Simulation summary

Compound & Symmetry & System & Method & Remark & Result \\
\hline
slab of Pca2_1 ZrO$_{2}$(001) in contact on both sides with the Co face of short-circuited CoSi$_{2}$(001) electrodes & - & 8 cation planes thick, fluorite-type CoSi2 strained to fit the film, abrupt single-domain model, polarization counted from cubic fluorite, polarized from bottom to top, with one O moved from the film's outermost layer into the electrode at the top interface, one per 53 Å², neutral cell & PBEsol on r2SCAN+rVV10 geometries & the same calculation in r2SCAN+rVV10 missed its lab check & energy to move that O into the electrode 3.21 eV \\
amorphous In-Ga-Zn oxide (In:Ga:Zn = 3:1:2) & - & Zn atom (bonded to 4 O; 3.72 Å from the defect) at interstitial H (charge +1; as a hydroxyl; nearest metals Zn at 2.5 Å, In at 2.5 Å, In at 2.8 Å, In at 2.9 Å and Ga at 2.9 Å) & HSE06 on r2SCAN geometries & such values missed their lab check; a learned potential made the glass & quadrupole coupling C_Q of ⁶⁷Zn 29.3 MHz \\
cubic Y2O3 & Ia-3 & Al on Y's site, charge -1, spin 1/2, on the Y site with 6 O at a mean 2.28 Å, about C1 symmetry, nucleus: O with 1 Al at 1.85 Å and 3 Y at 2.42 to 2.47 Å, 2.47 Å from the atom with the most spin & r2SCAN on HSE06 geometries & in a test radical the isotropic part was over 25% off the all-electron value & isotropic ¹⁷O hyperfine coupling a -21.4 MHz; axial ¹⁷O hyperfine coupling b (A∥ = a + 2b) -2.45 MHz \\
O vacancy near the interface of amorphous SiO$_{2}$ on monolayer MoS$_{2}$ & - & a-SiO$_{2}$ side, 3.2 Å from interface 2, site with 2 Si nearest neighbors & r2SCAN+rVV10 & one site in one model; shallow levels aren't counted & stable charge across the gap of monolayer MoS2 0.00 e \\
reaction Si$_{3}$H$_{8}$* → SiH$_{3}$SiH$_{2}$SiH$_{2}$* + H* on Ru/Si-terminated CsCl-type RuSi(110) precovered with 14.4 Si per nm² & - & in-plane cell area 0.97 nm² & harmonic transition-state theory on r2SCAN+rVV10//rev-vdW-DF2 & the same calculation in rev-vdW-DF2 missed its lab check on clean surfaces' barriers; the surface itself rearranges & log10 of the backward rate constant in s⁻¹ (300 °C, per site at unit coverages) 3.5 \\
OH-terminated α-Al$_{2}$O$_{3}$(0001) with 15.3 bridging OH nm⁻² & - & band of the bend of OH bonded to three Al (the lower in wavenumber of 2 such; one mode per cell) at the reacting site after the step O-SiMe3* + Al2Me6 → O-Al2Me5* + SiMe4 (earlier: SiMe3(NMe2) binds at O-H and loses NMe2 as HNMe2), in-plane cell area of 1.4 nm² & GGA-PBEsol & such values missed their lab check in r2SCAN+rVV10; the product may have lower forms; less sure, as it couples to atoms that were held & harmonic wavenumber 862 cm-1 \\
In$_{2}$O$_{3}$ in the amorphous state & - & O atom (bonded to 4 In at 2.18 to 2.38 Å), defect-free quenched configuration #5 & LAK on r2SCAN geometries & such values missed their lab check; a learned potential made the glass & quadrupole coupling C_Q of ¹⁷O 3.80 MHz \\
the reaction SiCl3CH2CHCH2* → SiCl2CH2CHCH2* + Cl* on Co/Si-terminated CoSi2(110) & - & - & rev-vdW-DF2 & not checked against measurements & reaction energy (each species adsorbed separately) -0.99 eV \\
hexagonal GaN & - & defect pair of substitutional Cd on the Ga site and a vacant N site (Cd$_{Ga}$–Va$_{N}$), most stable configuration of each charge state & r²SCAN & not checked against measurements & lowest principal value of the elastic dipole (positive if it expands the crystal) (charge 0) 0.2 eV; middle principal value of the elastic dipole (positive if it expands the crystal) (charge 0) 4.1 eV; highest principal value of the elastic dipole (positive if it expands the crystal) (charge 0) 5.3 eV \\
wurtzite AlN with Ca on 16.7% of the cation sites and Hf on 16.7% of the cation sites & - & (0001) film at +1% biaxial strain, one quasi-random Al32Ca8Hf8N48 cell, lowest unconstrained path found for polarization reversal in 48 formula units & HSE06 on r2SCAN+rVV10 geometries & not checked against measurements & switching barrier 42.6 meV per formula unit \\
loss of one O atom from adsorbed MoO$_{2}$Br$_{2}$ to the Mo(110) surface, leaving MoOBr$_{2}$* and O*, at a C$_{2}$H$_{5}$ precoverage of 3.6 per nm² & - & in-plane cell area 1.12 nm² & r2SCAN+rVV10//rev-vdW-DF2 & the same calculation in rev-vdW-DF2 missed its lab check on clean surfaces' barriers; the layer rearranges into a higher form than its reference, and a lower one may exist & activation barrier from the adsorbed reactant 0.10 eV \\
(10-16)[1-210] symmetric tilt GB in hcp Ti & - & - & r2SCAN + Landauer transport & this method missed its lab check & specific resistance of one spin channel alone (spin up) 5.04 fΩ m²; specific resistance of one spin channel alone (spin down) 3.95 fΩ m² \\
Ge & Fd-3m & Mn on Ge's site at the Lomer edge dislocation, Burgers vector 1/2⟨110⟩, line along ⟨110⟩, glide plane (001), core structure: 5/7 ring, one defect per 16.1 Å of line & r²SCAN & this method missed its lab check in Si; the clean dislocation would itself be charged; the crystal between the cell's cores is strongly sheared & binding energy to the dislocation (positive if they attract, Fermi level 12% of the way up the gap, charge -2 at the core and 0 in the bulk) 1.08 eV \\
amorphous In-Ga-Zn oxide (In:Ga:Zn = 1:1:4) & - & O atom (bonded to 1 Ga and 2 Zn; 1.69 Å from the defect) at interstitial H (charge +1; as a hydroxyl; nearest metals Zn at 2.4 Å, Ga at 2.4 Å, Zn at 2.6 Å, In at 2.7 Å and Ga at 2.8 Å) & r²SCAN & not checked against measurements; a learned potential made the glass; includes a lasting rearrangement of the glass; without the cell's charged background, about 0.2 eV higher per unit of positive charge; with the core hole its sign may differ & initial-state O 1s binding-energy shift (relative to its element's mean in the defect-free film) 0.57 eV; initial-state O 1s binding-energy shift (relative to the same atom without the defect) 0.62 eV \\
Al$_{2}$SiO$_{5}$ in the amorphous state & - & reaction Si-O + HCl → Si-Cl + H-O of one molecule with one Si-O bond, one representative site, d(Si–O) = 1.61 Å, ∠Si–O–Si = 144°, attacked Si bound to 4 O, leaving O to 2 Si & transition-state theory on r2SCAN+rVV10 & not checked against measurements; a learned potential made the glass; other bonds change too; includes the molecule's move from another atom, where it may react more easily; rough, as the saddle's unstable mode wasn't resolved; no tunnelling or back reaction & log10 of the prefactor in s⁻¹ (including the zero-point term, 25 °C) 11.4; log10 of the prefactor in s⁻¹ (including the zero-point term, 400 °C) 12.2; log10 of the prefactor in s⁻¹ (including the zero-point term, 900 °C) 12.5 \\
ZrC & Fm-3m, no. 225 & Mo interstitial (Mo$_{i}$) & optB86b-vdW on r2SCAN geometries & not checked against measurements & solution energy (against bulk Mo) 8.61 eV \\
N3≡Ga• + SH near the polar-face SiO$_{2}$/GaN interface & - & SiO$_{2}$/GaN interface 1, gallium-polar (0001) orientation of the GaN, 0.6 Å into the GaN & TASK & one site in one model; one charge is only metastable; a lower structure may be missing; the passivant also bonds to other atoms; a nearby site is lower; a lower state of another sort isn't counted; its depth differs with its charge; the same calculation in HSE06 missed its lab check & transition level above valence band of GaN (+2/0) -0.18 eV; transition level above valence band of GaN (+1/0) -0.64 eV \\
first transition state in the aqueous cleavage of the Si-O bond of Si(OSiH3)3-OSiH3 (a cluster model of SiO2) by HF with H3PO4 & - & 3 further explicit waters, etchant at 1 mol/L, its parts already together, associative path; at this point: Si-F forms and H transfer & B3LYP-D4/C-PCM & - & Si-O distance (bond to the leaving group) 1.709 Å; magnitude of the imaginary frequency 152 cm-1; Si-F distance (forming bond) 2.086 Å; angle between the forming bond and the bond to the leaving group 179 degrees \\
non-crystalline In-Ga oxide of metal composition In:Ga = 2:1 & - & In atom (neighbours O at 2.11, 2.11, 2.15, 2.21 and 2.55 Å; H at 1.79 Å; nearest metal Ga at 3.10 Å; 1.79 Å from the defect) at interstitial H (charge -1; as H on metal; nearest metals In at 1.8 Å, In at 1.8 Å, Ga at 3.0 Å, Ga at 3.1 Å and In at 3.3 Å) & r²SCAN & not checked against measurements; a learned potential made the glass; usually not the lowest form at this charge; without the cell's charged background, about 0.2 eV higher per unit of positive charge; with the core hole its sign may differ & initial-state In 1s binding-energy shift (relative to its element's mean in the defect-free film) -0.07 eV; initial-state In 1s binding-energy shift (relative to the same atom without the defect) 0.02 eV \\
ZrSiO4 & I41/amd & Al on Si's site next to Y on Zr's site, charge -1, spin 1/2, about Cs symmetry, nucleus: Y with 8 O at 2.18 to 2.41 Å, part of the defect, 2.3 Å from the atom with the most spin & HSE & - & net spin on the atom (in its Voronoi cell) -0.004 electrons; net s spin on the atom (in its PAW sphere) -0.001 electrons; net p spin on the atom (in its PAW sphere) -0.004 electrons; net d spin on the atom (in its PAW sphere) -0.005 electrons \\
BaTiO$_{3}$ perovskite (2 In_Ti + 1 O vacancy per 8 f.u.) & - & lowest-energy configuration found, zero stress, space group P1, pseudocubic axes with a ≤ b ≤ c & PBEsol on r2SCAN+rVV10 geometries & not checked against measurements & mean Born effective charge of Ba along a 2.73 e; mean Born effective charge of Ba along b 2.74 e; mean Born effective charge of Ba along c 2.87 e; mean Born effective charge of In along a 4.09 e; mean Born effective charge of In along b 4.09 e; mean Born effective charge of In along c 4.18 e \\
nitrogen-doped polar orthorhombic Hf$_{0.5}$Zr$_{0.5}$O$_{2}$ (space group Pca2_1), N on 3.12% of anion sites, compensating V_O on 1.56% of O sites & - & coherently strained (111) film, -2% biaxial, disorder represented by one Hf$_{16}$Zr$_{16}$O$_{61}$N$_{2}$ quasirandom cell, single ferroelectric domain, 1-axis long, 3-axis parallel to the fluorite-referenced polarization & r2SCAN+rVV10 & not checked against measurements & elastic constant C11 430 GPa; elastic constant C22 414 GPa; elastic constant C33 412 GPa; elastic constant C23 145 GPa; elastic constant C13 141 GPa; elastic constant C12 181 GPa \\
missing O atom near the interface of amorphous La$_{2}$O$_{3}$ with amorphous HfO$_{2}$ & - & 1.5 Å from interface 2 in a-La$_{2}$O$_{3}$, coordinated by 1 Hf and 2 La, E$_{F}$ at the a-La$_{2}$O$_{3}$ VBM, chemical potential referenced to O$_{2}$ molecules & r²SCAN & one site in one model; a lower structure may be missing; not checked against measurements & formation energy (charge +2) 0.62 eV \\
gas-phase ligand exchange between Ti(CH$_{3}$CH(CH$_{3}$)O)4 and Al(CH$_{3}$)$_{3}$ yielding Ti(CH$_{3}$CH(CH$_{3}$)O)3(CH$_{3}$) and Al(CH$_{3}$CH(CH$_{3}$)O)(CH$_{3}$)$_{2}$ & - & - & ωB97M-V//ωB97X-D3(BJ) & not checked against measurements & reaction enthalpy at 298 K 8.1 kJ/mol; Gibbs energy of reaction at 100 °C and 1 bar -0.4 kJ/mol; Gibbs energy of reaction at 200 °C and 1 bar -3.0 kJ/mol; Gibbs energy of reaction at 300 °C and 1 bar -5.8 kJ/mol; Gibbs energy of reaction at 400 °C and 1 bar -8.6 kJ/mol \\
solid Pd(C8H11O2)2 (C8H11O2 has SMILES CC(=O)C1=C([O-])CCCC1) & - & molecular crystal, space group Pbca, Z = 4 & r2SCAN+rVV10//rev-vdW-DF2 & the same calculation in rev-vdW-DF2 missed its lab check on differences between like compounds; melting and decomposition are ignored & log10 of the vapor pressure in Pa (25 °C) -12.1; log10 of the vapor pressure in Pa (225 °C) -0.2; log10 of the vapor pressure in Pa (275 °C) 1.4; log10 of the vapor pressure in Pa (325 °C) 2.8; sublimation temperature at a vapor pressure of 1 Torr 573 K \\
antiparallel PtS$_{2}$ bilayer undergoing an interlayer translation from the AbC AcB to the AbC BaC registry & - & under 4 GPa of vertical compressive stress, atomic planes lettered upward, capitals mark anions & rev-vdW-DF2 & not checked against measurements & peak interlayer shear stress 1286 MPa \\
wet-etch step in which aqueous OH⁻ breaks the Si-O bond of the SiO$_{2}$ cluster model Si(OH)F$_{2}$-OSiH$_{3}$ & - & associative attack at 1 molar etchant, with 4 more water molecules included explicitly & DLPNO-CCSD(T)/CBS//B3LYP-D4 plus ωB97M-V/SMD solvation & this method missed its lab check; the change with temperature is unreliable & log10 of the Eyring rate per bond in s⁻¹ (80 °C, 1 mol/L of etchant) 2.9 \\
beta-Si3N4 & P63/m & As on Si's site, charge -3, As relaxed off the site, like an interstitial beside a vacancy, no free-carrier scattering, 1e20 defects/cm³ & HSE06 (partly with r2SCAN force constants) + T-matrix and Boltzmann transport & the same calculation in r2SCAN missed its lab check on dopants that give free carriers; this method makes the pure crystal's conductivity far too high & mean phonon-defect scattering rate from the mass change alone (2 THz) 0.41 ns⁻¹; mean phonon-defect scattering rate from the mass change alone (3 THz) 3.3 ns⁻¹; mean phonon-defect scattering rate from the mass change alone (4 THz) 10 ns⁻¹; mean phonon-defect scattering rate from the mass change alone (6 THz) 94 ns⁻¹; mean phonon-defect scattering rate from the mass change alone (8 THz) 78 ns⁻¹; mean phonon-defect scattering rate from the mass change alone (12 THz) 52 ns⁻¹ \\
H$_{2}$(ads) → 2 H(ads) on Si-terminated TaSi$_{2}$(10-12), Si precoverage 11.8 nm⁻² & - & in-plane cell area 1.53 nm² & RPBE//rev-vdW-DF2 & the clean surface's value is doubtful; it binds differently on the clean surface & energy of the transition state less that on the clean surface, both relative to the gas 0.03 eV \\
amorphous In-Ga-Zn-O (In:Ga:Zn = 1:3:2) & - & In atom (bonded to 6 O; to 5 O without the defect; 2.49 Å from the defect) at interstitial H (charge +1; as a hydroxyl; nearest metals Ga at 2.4 Å, In at 2.5 Å, In at 2.5 Å, Zn at 2.7 Å and Ga at 2.9 Å) & r²SCAN & such values missed their lab check, which had only other elements; a learned potential made the glass & quadrupole coupling C_Q of ¹¹⁵In -193 MHz; field-gradient asymmetry η 0.70 \\
gaseous SiH(NH2)2 & - & name: diamidohydridosilicon & G0W0@ωB97X-D3(BJ)//ωB97X-D3(BJ) & not checked against measurements & binding energy of occupied level 1 (counted from the highest, with levels of like energy grouped) 7.5 eV; binding energy of occupied level 2 (counted from the highest, with levels of like energy grouped) 9.9 eV; binding energy of occupied level 3 (counted from the highest, with levels of like energy grouped) 10.2 eV; binding energy of occupied level 4 (counted from the highest, with levels of like energy grouped) 10.6 eV; binding energy of occupied level 5 (counted from the highest, with levels of like energy grouped) 11.2 eV; binding energy of occupied level 6 (counted from the highest, with levels of like energy grouped) 12.8 eV \\
a-InGaZnO$_{4}$ (low density, 5.53 g/cc) & - & O atom (neighbours Ga at 1.96 Å (which has 4 O), In at 2.21 Å (5 O), In at 2.21 Å (5 O), In at 2.23 Å (6 O)), melt-quench model no. 8, without defects, 1 eV smearing, energy calibration from the experimental ZnO peak position & r2SCAN with a full core hole & such values missed their lab check; a learned potential made the glass & onset of the O K-edge absorption (where the cross-section reaches 0.25 Mb) 531.97 eV; centroid of the O K-edge absorption (over 528 to 548 eV) 538.41 eV; peak energy of the O K-edge absorption (1st of 3 peaks) 533.8 eV; peak energy of the O K-edge absorption (2nd of 3 peaks) 537.1 eV; peak energy of the O K-edge absorption (3rd of 3 peaks) 546.7 eV \\